{"compound": "AlGaCuTa", "space_group": "Pmmm", "system": "neutral antisite copper on the tantalum sublattice (Cu(Ta)), 32-site supercell, all Δμ = 0 relative to the elemental phases", "method": "r²SCAN", "formation enthalpy [eV]": 1.33}
{"compound": "Mg2Cd2S3Se", "space_group": "Cm", "system": "(010) surface, 8.2 Å film", "method": "HSE06", "surface formation energy [J m⁻²]": 0.42}
{"compound": "ordered GeS0.125Se0.875", "space_group": "Cm", "system": "antimony atom occupying a selenium lattice site (Sb(Se)) (site 1 of 5), site fraction 1/14", "method": "LDA", "calculated maximum bandgap in the neighbourhood of the Fermi energy [eV]": 0.547, "calculated occupied-unoccupied gap [eV]": 0.000}
{"compound": "ordered Mg0.5Zn0.5Pt3", "space_group": "Fm-3m", "method": "GGA-PBEsol", "DOS within ~0.4 eV of E_F [states/eV per atom]": 0.757, "shear modulus (VRH average) [GPa]": 88.91, "isotropic Young's modulus in the Voigt–Reuss–Hill (VRH) scheme [GPa]": 236.2, "highest Gamma-point phonon wavenumber of the calculated cell [1/cm]": 293.8, "mixing enthalpy with respect to Pm-3m MgPt3 and Pm-3m ZnPt3 [meV per atom]": 3.078, "isotropic Poisson ratio (VRH)": 0.328}
{"compound": "BiCu4Au8", "space_group": "C2/m", "system": "neutral vacant gold site (Va(Au)) (site 2 of 4), 26-site supercell, all Δμ = 0 relative to the elemental phases", "method": "GGA-PBEsol", "formation enthalpy [eV]": 0.76}
{"compound": "Y2Pd6B", "space_group": "Fm-3m", "system": "Co substituting for Pd, 1 in 24", "method": "r²SCAN", "lattice parameter a [Å]": 8.324, "average distance from the impurity site to its closest neighbour [Å]": 1.914, "atomic volume change ΔΩ/Ω_0 [%]": -1.062}
{"compound": "In2Ir3V", "space_group": "P4/mmm", "method": "SevenNet-0 (machine-learned potential)", "lowest optical phonon frequency at Γ (imaginary shown as negative) [1/cm]": 50.19}
{"compound": "BiSc3Se4S2", "space_group": "P2_1/m", "method": "r²SCANh", "calculated band gap [eV]": 2.08}
{"compound": "Au2Mg2Ca", "space_group": "I4/mmm", "system": "indium atom occupying a magnesium lattice site (In(Mg)), site fraction 1/10", "method": "LDA", "remark": "doubtful: it includes the strain energy of another functional's geometry", "substitutional energy [eV]": 0.18}
{"compound": "CaCuPtGe2", "space_group": "I-4m2", "system": "Na substituting for Ca, 1 in 5", "method": "GGA-PBEsol", "substitutional energy [eV]": 1.73}
{"compound": "Sc2SbBi", "space_group": "Pbcm", "system": "(010) surface, 10.8 Å film", "method": "N12", "work function φ [eV]": 4.20}
{"compound": "ScAsTe", "space_group": "Pnma", "system": "(010) surface, 5.8 Å film", "method": "r²SCAN+SOC", "work function φ [eV]": 4.67}
{"compound": "InSrB2O6", "space_group": "R-3", "method": "v2-sregTM", "DOS within ~0.4 eV of E_F [states/eV per atom]": 0.458}
{"compound": "alpha-PbO2-type germanium(IV) oxide", "space_group": "Pbcn", "system": "sodium atom occupying a germanium lattice site (Na(Ge)), site fraction 1/16", "method": "GGA-PBEsol", "M_tot per cell [μ_B]": 3, "maximum local spin moment [μ_B]": 0.388}
{"compound": "calcium metagermanate wollastonite", "space_group": "P-1", "system": "strontium atom occupying a calcium lattice site (Sr(Ca)) (site 3 of 3), site fraction 1/6", "method": "SevenNet-0 (machine-learned potential)", "substitutional energy [eV]": 0.16}
{"compound": "Sb2Se2Te", "space_group": "R3m", "system": "germanium atom occupying a tellurium lattice site (Ge(Te)), site fraction 1/7", "method": "r²SCAN+rVV10", "substitutional energy [eV]": 1.52}